DFT results

The (001) surface of Sr2NF in Fd-3m (7.9 Å film) was studied in r2SCAN+D4, where its electron affinity (EA) equals 1.40 eV.
Within optB86b-vdW, the (110) ordered MgSe0.5Te0.5 surface in I-42d, tetragonal (4.4 Å thick film) is found to have an electron affinity (EA) of 3.32 eV.
Within mTASK, a free-standing 2D crystal of InSe3 in P1, triclinic (2-layer slab) (remark: doubtful) is found to have an electron affinity (EA) of 3.34 eV.
the (11-20) Cu2NaKTe2 surface in P-3m1, trigonal (6.6 Å thick film) was studied in SCAN+rVV10, where its electron affinity (EA) equals 2.67 eV.
Within DFT (LDA), a free-standing 2D crystal of Ge3S2I2 in C2/m, monoclinic (2-layer slab) is found to have an electron affinity (EA) of 4.34 eV.
Within DFT-PBEsol, a free-standing 2D crystal of In2S3 is found to have an electron affinity (EA) of 4.88 eV.
the (110) CdBeO2 surface in I-42d, tetragonal (6.5 Å thick film) was studied in optB86b-vdW, where its electron affinity (EA) equals 4.23 eV.
Within hybrid DFT (HSE06), a (11-20) thin film of CrLiSe2 (approximately 7 Å thick, {110} in cubic notation, with copper replacing the outermost lithium) (remark: doubtful) is found to have an electron affinity (EA) of 4.77 eV.
The (010) surface of SrLaCuSe3 in P21/m (10.3 Å film) was studied in WC, where its electron affinity (EA) equals 3.74 eV.
the (100) Al2CuAsSe2 surface in I-4m2, tetragonal (3.9 Å thick film) was studied in HSE12, where its electron affinity (EA) equals 3.49 eV.
Within DFT-PBEsol, the (11-20) VCrRbCl6 surface in P312, trigonal (9.3 Å thick film) is found to have an electron affinity (EA) of 4.78 eV.
the (110) BiAgSr surface in F-43m, cubic (12.5 Å thick film) was studied in hybrid DFT (HSE06), where its electron affinity (EA) equals 3.35 eV.
the (101) Tl2SeI4 surface in I4/mmm, tetragonal (11.7 Å thick film) was studied in DFT (r2SCAN), where its electron affinity (EA) equals 4.01 eV.
the (010) ordered InP0.5As0.5 surface in Pmn21, orthorhombic (17.0 Å thick film) was studied in HISS, where its electron affinity (EA) equals 3.95 eV.
Within DFT (r2SCAN), the (010) Al2InN3 surface in Cc, monoclinic (14.6 Å thick film) is found to have an electron affinity (EA) of 3.51 eV.
A free-standing 2D crystal of Mo2SSe2Te in C2/m, monoclinic (2-layer slab) was studied in rVV10, where its electron affinity (EA) equals 4.76 eV.
Within DFT (r2SCAN), the (100) SnIn4Te5 surface in I4/mmm, tetragonal (4.4 Å thick film) is found to have an electron affinity (EA) of 4.29 eV.
the (11-20) InCdPS surface in R3m, rhombohedral (6.2 Å thick film) was studied in AM05, where its electron affinity (EA) equals 4.03 eV.
Within r2SCAN+rVV10, the (100) double perovskite WCoSr2O6 surface in I4/m, tetragonal (5.5 Å thick film) (remark: not the ground state) is found to have an electron affinity (EA) of 3.56 eV.
Within hybrid DFT (HSE06), the (010) AlIn4P2Sb3 surface in Imm2, orthorhombic (8.8 Å thick film) is found to have an electron affinity (EA) of 3.87 eV.
the (110) Zr3Sr2O8 surface in C2/m, monoclinic (5.6 Å thick film) was studied in HISS, where its electron affinity (EA) equals 1.49 eV.
the (010) GaHg2CsSe4 surface in I222, orthorhombic (12.4 Å thick film) was studied in DFT (r2SCAN), where its electron affinity (EA) equals 3.85 eV.
the (11-20) Al2ScYN4 surface in R3m, rhombohedral (6.2 Å thick film) was studied in vdW-DF3-opt1, where its electron affinity (EA) equals 2.60 eV.
Within EV93, the (010) Sc2S2Te surface in Immm, orthorhombic (7.6 Å thick film) is found to have an electron affinity (EA) of 3.69 eV.
Within DFT (r2SCAN), the (110) FeFr3F6 surface in Fm-3m, cubic (10.1 Å thick film) is found to have an electron affinity (EA) of 3.16 eV.
the (11-20) ordered Mg0.5Hg0.5I surface in R-3m, rhombohedral (12.3 Å thick film) was studied in DFT (r2SCAN), where its electron affinity (EA) equals 3.25 eV.
Within DFT (r2SCAN), the (100) Pb5SSe3Te surface in I4mm, tetragonal (6.5 Å thick film) is found to have an electron affinity (EA) of 3.88 eV.
Within SCAN, the (11-20) surface of AgAlSe2 in R-3m (7.4 Å film) is found to have an electron affinity (EA) of 3.96 eV.
Within PBE0@PBE, the (11-20) HgCd2S3 surface in P3m1, trigonal (8.3 Å thick film) is found to have an electron affinity (EA) of 4.00 eV.
Within vdW-DF2, a (110) thin film of CoCaLiH6 (film thickness ~9 Å) is found to have an electron affinity (EA) of 3.18 eV.
Within r2SCAN+rVV10+SOC, a sheet of TiBr2 in C2/m (2 layers) is found to have an electron affinity (EA) of 4.24 eV.
Within mBEEF, the (100) surface of Sr2TeH2 in I4/mmm (12.3 Å film) is found to have an electron affinity (EA) of 2.06 eV.